Calculated properties

Ba3BPO7 [P63mc], +1.5% uniaxial deformation along [0001]
functional: HSE06@PBE
calculated bandgap energy: 5.08 eV

FeNi [Pmmn], -1% (001) biaxial strain
functional: DFT (PBEsol)
a-axis lattice constant: 2.479 angstrom
unit-cell parameter b: 3.368 angstrom
lattice parameter c: 5.120 angstrom
ρ: 8.897 g cm⁻³
nearest-neighbor distance averaged over all atoms: 2.423 angstrom
smallest first-neighbour distance of iron: 2.423 angstrom
observed: unstrained FeNi (tetrataenite, P4/mmm): density 8.275 g/cm³ (calculated from cell)

Ti2BiLiO6 [R3], +1.5% (0001) biaxial strain
functional: DFT (PBEsol)
calculated direct gap Eg,dir: 2.770 eV

Zr4ZnMgO10 [Amm2]
functional: HSE03
calculated bandgap energy: 5.66 eV

SnGe [F-43m]
functional: DFT (PBE)
Hill-averaged shear modulus GH: 28.98 GPa
aggregate Young's modulus Y (VRH): 71.84 GPa
elastic stiffness coefficient c11: 74.01 GPa
elastic stiffness coefficient c12: 31.96 GPa
elastic stiffness coefficient c44: 35.92 GPa
νH: 0.240

NbTi3Si2Ge2 [Pmmm]
functional: PET-OMAD-S (machine-learned potential)
Hill-averaged shear modulus GH: 43.57 GPa
aggregate Young's modulus Y (VRH): 118.0 GPa
νH: 0.354
longitudinal acoustic velocity (polycrystalline average): 5.671 km/s
polycrystalline shear wave velocity: 2.698 km/s
ΘD (elastic): 364.9 K

MoWO6 [Amm2], at a pressure of 6 GPa
functional: DFT (PBE)
remark: doubtful
frequency of the lowest Γ-point optical mode (negative values denote imaginary frequencies): 46.51 1/cm

ZnCdSe2 [P-4m2]
functional: PET-OMAD-S (machine-learned potential)
frequency of the lowest Γ-point optical mode (negative values denote imaginary frequencies): 54.47 1/cm